Calculated properties

Calculations on a (V_O + 2F) defect near the Al2O3/In0.5Ga0.5As(001) interface with cation termination of the In0.5Ga0.5As (interface 1 (cation-terminated upper (001) face of In0.5Ga0.5As under Al2O3), 0.1 Å into In0.5Ga0.5As) with TASK (remark: one site in one model; shallow levels aren't counted; a nearby site is lower; a lower state of another sort isn't counted) yield a thermodynamically stable charge state for all Fermi levels in the In0.5Ga0.5As gap of 0.00 e.